Computed values

2×1-reconstructed clean Ge(001) surface at −3.0% biaxial in-plane strain, neutral As atom on Ge's site, in-plane supercell area 1.20 nm² | r2SCAN+rVV10 | average bond length between an As atom in the sixth atomic layer and its host neighbors 2.47 Å | mean length of the As atom's bonds to the host (in the ninth atomic layer) 2.46 Å